r2SCAN+SOC gives Ti3FeIr2 (#123) a density of states within about 0.2 eV of the Fermi level of 0.651 states/eV per atom.
HSE06 predicts that a (001) thin film of Mg2Pd2Ga3 (≈12-Å-thick layer with the outermost Ga substituted by Zn, indices in the ordered crystal's lattice basis) (remark: doubtful) has a density of states within about 0.2 eV of the Fermi level of 0.268 states/eV per atom.
r2SCAN+rVV10 predicts that a RhNi3Al4(110) slab (#123) (4.1 Å slab) (remark: doubtful) has a density of states within about 0.2 eV of the Fermi level of 0.674 states/eV per atom.
HSE06 predicts that a (11-20) thin film of Au2InSn (≈8-Å-thick layer with the outermost In substituted by Ag, indices in the ordered crystal's lattice basis) has a density of states within about 0.2 eV of the Fermi level of 0.314 states/eV per atom.
PBEsol predicts that a (110) thin film of Sc3RuAg2 (around 9 Å in thickness, indices relative to the ordered structure's axes) has a density of states within about 0.2 eV of the Fermi level of 0.887 states/eV per atom.
PBEsol gives a TaMoO4(100) slab (#65) (10.4 Å slab) a density of states within about 0.2 eV of the Fermi level of 0.454 states/eV per atom.
PBEsol gives Y3NiAl3Ge2 (#189) a density of states within about 0.2 eV of the Fermi level of 0.499 states/eV per atom.
LDA predicts that the (110) surface of CrRh (P4/mmm) (7.4 Å film) (remark: doubtful) has a density of states within about 0.2 eV of the Fermi level of 1.558 states/eV per atom, a spin polarisation near the Fermi level of 2.59 % and a largest spin moment on one atom of 2.830 μB.
r2SCAN predicts that an AgCu4Al3(11-20) slab (#156) (4.1 Å slab) has a density of states within about 0.2 eV of the Fermi level of 0.415 states/eV per atom.
optB88-vdW gives the (100) surface of Ni7Zn3 (C2/m) (12.4 Å film) a density of states within about 0.2 eV of the Fermi level of 1.075 states/eV per atom, a spin polarisation near the Fermi level of -38.64 % and a largest spin moment on one atom of 0.421 μB.
PBEsol predicts that an YRh2Ga2(100) slab (#129) (4.2 Å slab) (remark: doubtful) has a density of states within about 0.2 eV of the Fermi level of 0.516 states/eV per atom.
PBEsol predicts that a La2AgCu(010) slab (#31) (7.5 Å slab) has a density of states within about 0.2 eV of the Fermi level of 0.997 states/eV per atom.